{"compound": "amorphous SiO2 surface bearing 4.1 OH groups per nm²", "system": "bis(ethylcyclopentadienyl)ruthenium adsorbed on a full inhibitor layer of (dimethylamino)dimethyl(3,3,3-trifluoropropyl)silane (bound by SiMe2(C2H4CF3)(NMe2) + H* → SiC5H10F3* + C2H7N; 2.1 per nm²), in-plane cell area 1.45 nm²", "method": "transition-state theory on ωB97M-V//r2SCAN+rVV10", "remark": "not checked against measurements; one patch of a glass that a learned potential made; the slab has a lower form; with estimated vibrations", "k_B T² d ln k_des/dT for molecular desorption at 250 °C [eV]": 0.82, "log10 of the first-order rate constant for molecular desorption in s⁻¹ at 150 °C": 8.4, "log10 of the first-order rate constant for molecular desorption in s⁻¹ at 250 °C": 10.3, "log10 of the first-order rate constant for molecular desorption in s⁻¹ at 350 °C": 11.6}
{"compound": "amorphous HfO2 with 6.7 F per nm²", "system": "MoO2Cl2 adsorbed on a full inhibitor layer of butanethiol (bound by BuSH + F* → C4H9S* + HF; 4.2 per nm²), less one molecule per cell,, 1.19 nm² cell", "method": "transition-state theory on r2SCAN+rVV10", "remark": "not checked against measurements; one patch of a glass that a learned potential made; the slab has a lower form; with estimated vibrations", "k_B T² d ln k_des/dT for molecular desorption at 400 °C [eV]": 1.04, "log10 of the pre-exponential factor for molecular desorption in s⁻¹ at 400 °C": 18.0, "log10 of the first-order rate constant for molecular desorption in s⁻¹ at 250 °C": 7.9, "log10 of the first-order rate constant for molecular desorption in s⁻¹ at 400 °C": 10.2, "log10 of the first-order rate constant for molecular desorption in s⁻¹ at 550 °C": 11.6}
{"compound": "pristine TiN(100)", "system": "(ethylcyclopentadienyl)(pyrrolyl)ruthenium adsorbed, in-plane cell area 1.16 nm²", "method": "transition-state theory on r2SCAN+rVV10", "remark": "not checked against measurements; a lower, reacted state exists", "k_B T² d ln k_des/dT for molecular desorption at 250 °C [eV]": 1.56, "log10 of the pre-exponential factor for molecular desorption in s⁻¹ at 250 °C": 18.3, "log10 of the first-order rate constant for molecular desorption in s⁻¹ at 150 °C": -0.3, "log10 of the first-order rate constant for molecular desorption in s⁻¹ at 250 °C": 3.2, "log10 of the first-order rate constant for molecular desorption in s⁻¹ at 350 °C": 5.6, "log10 of the first-order rate constant for molecular desorption in s⁻¹ at 450 °C": 7.3}
{"compound": "clean (110) surface of tungsten", "system": "tris(tert-butoxy)(hydroxy)silane adsorbed on a full inhibitor layer of aniline (bound by aniline → C6H6N* + ½ H2; 2.7 per nm²), in-plane cell area 1.48 nm²", "method": "transition-state theory on optB88-vdW//r2SCAN+rVV10", "remark": "not checked against measurements; with estimated vibrations", "k_B T² d ln k_des/dT for molecular desorption at 250 °C [eV]": 1.20, "log10 of the first-order rate constant for molecular desorption in s⁻¹ at 150 °C": 5.4, "log10 of the first-order rate constant for molecular desorption in s⁻¹ at 250 °C": 8.1, "log10 of the first-order rate constant for molecular desorption in s⁻¹ at 350 °C": 10.0}
{"compound": "clean (110) surface of molybdenum", "system": "Mo(CO)6 adsorbed on a full inhibitor layer of diethyl sulfide (bound by Et2S → C2H5S* + C2H5*; 2.6 per nm²), less one molecule per cell,, in-plane cell area 1.54 nm²", "method": "transition-state theory on rev-vdW-DF2//r2SCAN+rVV10", "remark": "not checked against measurements; the adsorbed molecule has taken so much charge that it has all but reacted; the inhibitors move aside, over an unknown barrier; the reference layer relaxed to a lower form; with estimated vibrations", "k_B T² d ln k_des/dT for molecular desorption at 250 °C [eV]": 3.64, "log10 of the first-order rate constant for molecular desorption in s⁻¹ at 150 °C": -22.8, "log10 of the first-order rate constant for molecular desorption in s⁻¹ at 250 °C": -14.5, "log10 of the first-order rate constant for molecular desorption in s⁻¹ at 350 °C": -8.9}
{"compound": "clean (0001) surface of ruthenium", "system": "bis(hexafluoroacetylacetonato)copper adsorbed on a full inhibitor layer of (dimethylamino)trimethylsilane (bound by SiMe3(NMe2) → SiC5H14N* + ½ H2; 1.9 per nm²), in-plane cell area 1.57 nm²", "method": "transition-state theory on rev-vdW-DF2//r2SCAN+rVV10", "remark": "not checked against measurements; the adsorbed precursor is ionized, so this holds only at about one per cell; with estimated vibrations", "k_B T² d ln k_des/dT for molecular desorption at 250 °C [eV]": 1.10, "log10 of the first-order rate constant for molecular desorption in s⁻¹ at 150 °C": 5.7, "log10 of the first-order rate constant for molecular desorption in s⁻¹ at 250 °C": 8.2, "log10 of the first-order rate constant for molecular desorption in s⁻¹ at 350 °C": 9.9}
{"compound": "native-oxide model for ruthenium consisting of a disordered RuO2 layer on Ru(0001) with 3.8 OH per square nanometre", "system": "tetrakis(dimethylamido)hafnium adsorbed on a full inhibitor layer of butanethiol (bound by BuSH + OH* → C4H9S* + H2O; 3.8 per nm²), less one molecule per cell,, in-plane cell area 1.57 nm²", "method": "transition-state theory on optB88-vdW//r2SCAN+rVV10", "remark": "not checked against measurements; its electronic state is in doubt; one patch of a glass that a learned potential made; the reference layer relaxed to a lower form; with estimated vibrations", "k_B T² d ln k_des/dT for molecular desorption at 250 °C [eV]": 1.32, "log10 of the first-order rate constant for molecular desorption in s⁻¹ at 150 °C": 3.3, "log10 of the first-order rate constant for molecular desorption in s⁻¹ at 250 °C": 6.4, "log10 of the first-order rate constant for molecular desorption in s⁻¹ at 350 °C": 8.4}
{"compound": "amorphous Al2O3 surface with 7.2 F atoms per nm²", "system": "(1-ethyl-1,4-cyclohexadiene)(ethylbenzene)ruthenium adsorbed, in-plane cell area 1.11 nm²", "method": "transition-state theory on rev-vdW-DF2//r2SCAN+rVV10", "remark": "not checked against measurements; one patch of a glass that a learned potential made; the slab has a lower form", "k_B T² d ln k_des/dT for molecular desorption at 250 °C [eV]": 1.18, "log10 of the first-order rate constant for molecular desorption in s⁻¹ at 150 °C": 4.8, "log10 of the first-order rate constant for molecular desorption in s⁻¹ at 250 °C": 7.5, "log10 of the first-order rate constant for molecular desorption in s⁻¹ at 350 °C": 9.4, "log10 of the first-order rate constant for molecular desorption in s⁻¹ at 450 °C": 10.6}
{"compound": "native oxide of molybdenum, modeled as amorphous MoO3 with 4.1 OH per nm²", "system": "bis(ethylcyclopentadienyl)ruthenium adsorbed on a full inhibitor layer of aniline (bound by aniline + OH* → C6H6N* + H2O; 2.7 per nm²), less one molecule per cell,, in-plane cell area 1.46 nm²", "method": "transition-state theory on optB88-vdW//r2SCAN+rVV10", "remark": "not checked against measurements; one patch of a glass that a learned potential made; with estimated vibrations", "k_B T² d ln k_des/dT for molecular desorption at 250 °C [eV]": 1.14, "log10 of the first-order rate constant for molecular desorption in s⁻¹ at 150 °C": 4.7, "log10 of the first-order rate constant for molecular desorption in s⁻¹ at 250 °C": 7.3, "log10 of the first-order rate constant for molecular desorption in s⁻¹ at 350 °C": 9.0}
{"compound": "clean (111) surface of platinum", "system": "MoCl5 adsorbed on a full inhibitor layer of butanal (bound by butanal → C4H7O* + ½ H2; 5.4 per nm²), less one molecule per cell,, in-plane cell area 1.67 nm²", "method": "transition-state theory on optB88-vdW//r2SCAN+rVV10", "remark": "not checked against measurements; it binds more strongly between the inhibitors; rates may be too high at low temperature; the adsorbed precursor is ionized, so this holds only at about one per cell; the reference layer relaxed to a lower form; with estimated vibrations", "k_B T² d ln k_des/dT for molecular desorption at 400 °C [eV]": 0.83, "log10 of the first-order rate constant for molecular desorption in s⁻¹ at 250 °C": 8.9, "log10 of the first-order rate constant for molecular desorption in s⁻¹ at 400 °C": 10.7, "log10 of the first-order rate constant for molecular desorption in s⁻¹ at 550 °C": 11.8}
{"compound": "Si-H/NH-terminated β-Si3N4(0001) (6.0 and 6.0 nm⁻², respectively)", "system": "bis(cyclopentadienyl)ruthenium adsorbed, in-plane cell area 1.50 nm²", "method": "transition-state theory on rev-vdW-DF2//r2SCAN+rVV10", "remark": "not checked against measurements", "k_B T² d ln k_des/dT for molecular desorption at 250 °C [eV]": 0.44, "log10 of the first-order rate constant for molecular desorption in s⁻¹ at 150 °C": 11.4, "log10 of the first-order rate constant for molecular desorption in s⁻¹ at 250 °C": 12.4, "log10 of the first-order rate constant for molecular desorption in s⁻¹ at 350 °C": 13.1}
{"compound": "bare Ir(111)", "system": "tetrakis(dimethylamido)hafnium adsorbed on a full inhibitor layer of aniline (bound by aniline → aniline*; 1.3 per nm²), less one molecule per cell,, 1.59 nm² cell", "method": "transition-state theory on rev-vdW-DF2//r2SCAN+rVV10", "remark": "not checked against measurements; with estimated vibrations", "k_B T² d ln k_des/dT for molecular desorption at 250 °C [eV]": 2.48, "log10 of the first-order rate constant for molecular desorption in s⁻¹ at 150 °C": -5.0, "log10 of the first-order rate constant for molecular desorption in s⁻¹ at 250 °C": 0.7, "log10 of the first-order rate constant for molecular desorption in s⁻¹ at 350 °C": 4.5}
{"compound": "Cu2O(100) with 5.6 bridging OH per 100 Å² (model for the native oxide on copper)", "system": "bis(acetylacetonato)dioxomolybdenum adsorbed, in-plane cell area 1.43 nm²", "method": "transition-state theory on HSE06-D3(BJ)//r2SCAN+rVV10", "remark": "not checked against measurements; crowded by its periodic images; its electronic state is in doubt", "k_B T² d ln k_des/dT for molecular desorption at 250 °C [eV]": 1.25, "log10 of the first-order rate constant for molecular desorption in s⁻¹ at 150 °C": 5.8, "log10 of the first-order rate constant for molecular desorption in s⁻¹ at 250 °C": 8.6, "log10 of the first-order rate constant for molecular desorption in s⁻¹ at 350 °C": 10.6, "log10 of the first-order rate constant for molecular desorption in s⁻¹ at 450 °C": 11.9}
{"compound": "Co native oxide surface model: wurtzite CoO(0001), 5.7 OH/nm², all bridging", "system": "tricarbonyl(trimethylenemethane)ruthenium adsorbed on a full inhibitor layer of 3-hexyne (bound by hexyne + H* → C6H11*; 2.8 per nm²), less one molecule per cell,, in-plane cell area 1.40 nm²", "method": "transition-state theory on r2SCAN+rVV10", "remark": "not checked against measurements; with estimated vibrations", "k_B T² d ln k_des/dT for molecular desorption at 250 °C [eV]": 0.59, "log10 of the pre-exponential factor for molecular desorption in s⁻¹ at 250 °C": 17.6, "log10 of the first-order rate constant for molecular desorption in s⁻¹ at 150 °C": 10.5, "log10 of the first-order rate constant for molecular desorption in s⁻¹ at 250 °C": 11.9, "log10 of the first-order rate constant for molecular desorption in s⁻¹ at 350 °C": 12.8}
{"compound": "clean c-TaN(100), distorted", "system": "butanal adsorbed, in-plane cell area 1.54 nm²", "method": "transition-state theory on r2SCAN+rVV10", "remark": "not checked against measurements; a bond of the adsorbed molecule is much longer than in the gas; its electronic state is in doubt; the ideal slab's distortion is peculiar to this cell", "k_B T² d ln k_des/dT for molecular desorption at 250 °C [eV]": 2.82, "log10 of the pre-exponential factor for molecular desorption in s⁻¹ at 250 °C": 19.4, "log10 of the first-order rate constant for molecular desorption in s⁻¹ at 150 °C": -14.2, "log10 of the first-order rate constant for molecular desorption in s⁻¹ at 250 °C": -7.7, "log10 of the first-order rate constant for molecular desorption in s⁻¹ at 350 °C": -3.4, "log10 of the first-order rate constant for molecular desorption in s⁻¹ at 450 °C": -0.3}
{"compound": "bare Cu(111)", "system": "HfCl4 adsorbed on a full inhibitor layer of 1,3-diisopropylimidazol-2-ylidene (bound by IiPr → IiPr*; 1.3 per nm²), 1.48 nm² cell", "method": "transition-state theory on optB88-vdW//r2SCAN+rVV10", "remark": "not checked against measurements; it binds more strongly between the inhibitors; rates may be too high at low temperature; with estimated vibrations", "k_B T² d ln k_des/dT for molecular desorption at 250 °C [eV]": 0.56, "log10 of the first-order rate constant for molecular desorption in s⁻¹ at 150 °C": 9.7, "log10 of the first-order rate constant for molecular desorption in s⁻¹ at 250 °C": 11.0, "log10 of the first-order rate constant for molecular desorption in s⁻¹ at 350 °C": 11.9}